We ran r2SCAN on PBEsol geometries on Re randomly substituted for Ru in hexagonal ruthenium (space group P63/mmc, No. 194) (6.2 defects per 100 lattice sites) and found that its rough share of the projected density of states at the Fermi level (on Ru) is 96 % and its rough share of the projected density of states at the Fermi level (on Re) is 5 %.
We ran r2SCAN on PBEsol geometries on randomly placed Zn atoms on Si sites in TiSi2 (space group Fddd) (2.9 per 100 lattice sites, or 4% of the Si sites) and found that its rough share of the projected density of states at the Fermi level (on Ti) is 82 %, its rough share of the projected density of states at the Fermi level (on Si) is 16 % and its rough share of the projected density of states at the Fermi level (on Zn) is 2 %.
When randomly placed Mo atoms on Ti sites in TiN (space group Fm-3m) (12.0 per 100 lattice sites, or 24% of the Ti sites) is calculated with r2SCAN on PBEsol geometries, the rough share of the projected density of states at the Fermi level (on Ti) is 66 %, the rough share of the projected density of states at the Fermi level (on N) is 11 % and the rough share of the projected density of states at the Fermi level (on Mo) is 23 %.
We ran r2SCAN on PBEsol geometries on Ag randomly substituted for W in cubic tungsten (space group Im-3m, No. 229) (3.0 defects per 100 lattice sites) and found that its rough share of the projected density of states at the Fermi level (on W) is 98 % and its rough share of the projected density of states at the Fermi level (on Ag) is 2 %.
We ran r2SCAN on PBEsol geometries on Si randomly substituted for Lu in orthorhombic lutetium monosilicide (space group Cmcm, No. 63) (12% of Lu sites, equivalent to 6.2 per 100 total lattice sites) (remark: many defects may have changed form on relaxing) and found that its rough share of the projected density of states at the Fermi level (on Lu) is 80 % and its rough share of the projected density of states at the Fermi level (on Si) is 20 %.
We ran r2SCAN on PBEsol geometries on a random distribution of platinum vacancies in cubic platinum dialuminide (space group Fm-3m, No. 225) (17% of Pt sites, equivalent to 5.8 per 100 total lattice sites) and found that its rough share of the projected density of states at the Fermi level (on Al) is 34 % and its rough share of the projected density of states at the Fermi level (on Pt) is 66 %.
We ran r2SCAN on PBEsol geometries on Cu randomly substituted for Si in cubic nickel disilicide (space group Fm-3m, No. 225) (9% of Si sites, equivalent to 5.8 per 100 total lattice sites) and found that its rough share of the projected density of states at the Fermi level (on Ni) is 60 %, its rough share of the projected density of states at the Fermi level (on Si) is 30 % and its rough share of the projected density of states at the Fermi level (on Cu) is 10 %.
When Sb randomly substituted for Al in cubic aluminum (space group Fm-3m, No. 225) (12.0 defects per 100 lattice sites) is calculated with r2SCAN on PBEsol geometries (remark: a cell changed shape, which a film might not allow), the rough share of the projected density of states at the Fermi level (on Al) is 77 % and the rough share of the projected density of states at the Fermi level (on Sb) is 23 %.
When O atoms randomly occupying interstitial sites in trigonal Ni2Al3 (space group P-3m1, No. 164) (3.0 per 100 lattice sites, begun near sites of Ni, with those atoms pushed between the sites instead) is calculated with r2SCAN on PBEsol geometries (remark: not fully relaxed), the rough share of the projected density of states at the Fermi level (on Al) is 14 %, the rough share of the projected density of states at the Fermi level (on Ni) is 84 % and the rough share of the projected density of states at the Fermi level (on O) is 1 %.
When O atoms randomly occupying interstitial sites in hexagonal vanadium disilicide (space group P6222, No. 180) (concentration of 3.2 per 100 lattice sites, magnetic moments initialized parallel) is calculated with DFT (PBEsol) (remark: the interstitials may not be on their most stable site), the rough share of the projected density of states at the Fermi level (on V) is 92 %, the rough share of the projected density of states at the Fermi level (on Si) is 7 % and the rough share of the projected density of states at the Fermi level (on O) is 1 %.